First-principles data

With r2SCAN, with independent particles, we obtain for hcp Pr a film extinction coefficient at 193 nm of 1.34, a Re(ñ) of the film at 193 nm of 0.76 and a film thickness required to reach an optical density of 3 at 193 nm of 86 nm.

With r2SCAN+rVV10 with the gap of HSE06, with independent particles, we obtain for monoclinic Ag2MgSiSe4 (Pc) a film extinction coefficient at 193 nm of 1.41 and a Re(ñ) of the film at 193 nm of 2.42.